DFT results

HSE06 with spin-orbit coupling where it matters, at 300 K gives tetragonal AgCuHgSiS4 in I-4 a valence-band DOS effective mass md* from HSE06 of 1.58 m₀.
HSE06 with spin-orbit coupling where it matters, at 300 K gives monoclinic Ba2Cu2HfSe5 in C2/m a valence-band DOS effective mass md* from HSE06 of 0.55 m₀.
HSE06 with spin-orbit coupling where it matters, at 300 K predicts that monoclinic InGaBr3 in P21/c has a valence-band DOS effective mass md* from HSE06 of 3.01 m₀.
HSE06 with spin-orbit coupling where it matters, at 300 K predicts that monoclinic InGa2P3 in Cc has a valence-band DOS effective mass md* from HSE06 of 0.72 m₀.
HSE06 with spin-orbit coupling where it matters, at 300 K predicts that rock-salt BaS in Fm-3m has a valence-band DOS effective mass md* from HSE06 of 1.80 m₀.
HSE06 with spin-orbit coupling where it matters, at 300 K gives zinc-blende InP in F-43m a valence-band DOS effective mass md* from HSE06 of 0.88 m₀.